TaNbCo2Si2 (space group P-4m2), -1.5% biaxial strain in the (001) plane; GGA-PBEsol (remark: doubtful); mean electronic relative permittivity: 20.97; long-wavelength refractive index (mean over directions): 4.579
monoclinic AgAuAs2O4 (space group No. 6); EV93; mean electronic relative permittivity: 6.437; long-wavelength refractive index (mean over directions): 2.537
Ba4RhAsCl2 (space group P2/m); GGA-PBEsol (remark: doubtful); mean electronic relative permittivity: 7.268; long-wavelength refractive index (mean over directions): 2.696
orthorhombic Cs2SeS2 (space group No. 36); r²SCAN+D3(BJ)-ATM; mean electronic relative permittivity: 3.982; long-wavelength refractive index (mean over directions): 1.996
TiO2 (space group Pa-3), on the lattice of GeO2; PBEsol+U; mean electronic relative permittivity: 7.891; long-wavelength refractive index (mean over directions): 2.809; birefringence (extraordinary less ordinary index): 0.000; vs measured: unstrained TiO2 (anatase, I41/amd): refractive index 2.5; unstrained TiO2 (rutile, P42/mnm): electronic permittivity 7, size of the birefringence 0.287 (at 589 nm)
rhombohedral In2GaAl2N5 (indium gallium aluminum nitride) (space group No. 160); GGA-PBEsol (remark: doubtful); mean electronic relative permittivity: 6.477; long-wavelength refractive index (mean over directions): 2.545
tetragonal Rb2CdZrO4 (rubidium cadmium zirconium oxide) (space group No. 82); r²SCAN+D3(BJ); mean electronic relative permittivity: 3.143; long-wavelength refractive index (mean over directions): 1.773; birefringence (extraordinary less ordinary index): -0.050
HfO2 (space group P42/nmc); GGA-PBEsol; mean electronic relative permittivity: 5.180; long-wavelength refractive index (mean over directions): 2.276; birefringence (extraordinary less ordinary index): -0.111; vs measured: HfO2 (phase not stated): electronic permittivity 4 (refractive index squared), refractive index 1.95 (infrared)
InC3O6H3 (space group R3m); HLE16; mean electronic relative permittivity: 2.941; long-wavelength refractive index (mean over directions): 1.715; birefringence (extraordinary less ordinary index): -0.042
Mg2Zn2Se3Te (space group Cm); GGA-PBEsol (remark: doubtful); mean electronic relative permittivity: 6.390; long-wavelength refractive index (mean over directions): 2.528
monoclinic Hg2SiGeSe2 (space group No. 7); r²SCAN (remark: doubtful: it relaxed to a cell whose proportions differ from the given one's by over 8%); mean electronic relative permittivity: 14.17; long-wavelength refractive index (mean over directions): 3.765
tetragonal Cs2NaTaTe4 (cesium sodium tantalum telluride) (space group No. 121); GGA-PBEsol (remark: doubtful); mean electronic relative permittivity: 5.588; long-wavelength refractive index (mean over directions): 2.364
monoclinic CsRbK2Au2Bi2 (space group No. 6); r²SCAN+D3(BJ)-ATM (remark: doubtful); mean electronic relative permittivity: 7.556; long-wavelength refractive index (mean over directions): 2.749
monoclinic MgCd3TeS2Se (space group No. 6); r²SCAN+D3(BJ)-ATM; mean electronic relative permittivity: 5.609; long-wavelength refractive index (mean over directions): 2.368
monoclinic B4N3P (space group No. 8); GGA-PBEsol (remark: doubtful); mean electronic relative permittivity: 6.988; long-wavelength refractive index (mean over directions): 2.643
monoclinic strontium carbide; GGA-PBEsol; mean electronic relative permittivity: 3.701; long-wavelength refractive index (mean over directions): 1.924